DFT results

Q: What does DFT (LDA) give for HfTi$_{3}$In$_{2}$Al$_{2}$ (#107) (remark: doubtful: it includes the strain energy of another functional's geometry)?
A: The energy of mixing from Ti2InAl and Hf2InAl in the P4/mmm structure is 4.944 meV/atom.